Calculated properties

Within PBE, SnSiO4 (110) [C2221] (10.5 Å film) is found to have a mean distance to the closest neighbouring atom of 1.702 Å, a separation of the film's two opposite outermost atomic planes of 8.025 Å and a smallest interatomic separation of 1.609 Å. The (100) surface of Pb2SSe [P4/nmm] (4.3 Å film) was studied in PBEsol, where its mean distance to the closest neighbouring atom equals 2.753 Å, its separation of the film's two opposite outermost atomic planes equals 2.156 Å and its smallest interatomic separation equals 2.703 Å. AlV2C MAX phase (10-10) (10.0 Å film) was studied in PBEsol, where its mean distance to the closest neighbouring atom equals 2.149 Å, its separation of the film's two opposite outermost atomic planes equals 9.023 Å and its smallest interatomic separation equals 1.936 Å. Within PBEsol, the (010) facet of Li2LuBiS4 (lithium lutetium bismuth sulfide) [C2/m] (3.8 Å film) is found to have a mean distance to the closest neighbouring atom of 2.423 Å, a separation of the film's two opposite outermost atomic planes of 2.382 Å and a smallest interatomic separation of 2.388 Å. Within PBEsol, the (11-20) surface of K4SeTe [R-3m] (11.1 Å film) is found to have a mean distance to the closest neighbouring atom of 3.262 Å, a separation of the film's two opposite outermost atomic planes of 8.411 Å and a smallest interatomic separation of 3.185 Å. A 2D slab of CuAlSe2 (copper aluminum selenide) [Amm2] (2 layers) was studied in rev-vdW-DF2, where its mean distance to the closest neighbouring atom equals 2.502 Å, its thickness d from the bottommost to the topmost atom equals 9.682 Å and its mean spacing of neighbouring layers equals 6.496 Å. Within PBEsol, a thin (110)-oriented layer of Al (about 10 Å thick, with Ni for the outermost Al) is found to have a mean distance to the closest neighbouring atom of 2.404 Å, a thickness d from the bottommost to the topmost atom of 7.244 Å and a separation between a replacement atom and the closest atom in the rest of the thin film of 2.258 Å. The (001) facet of PdNiSi2 (palladium nickel silicide) [P21] (4.6 Å film) was studied in PBEsol, where its mean distance to the closest neighbouring atom equals 2.382 Å, its separation of the film's two opposite outermost atomic planes equals 2.611 Å and its smallest interatomic separation equals 2.359 Å.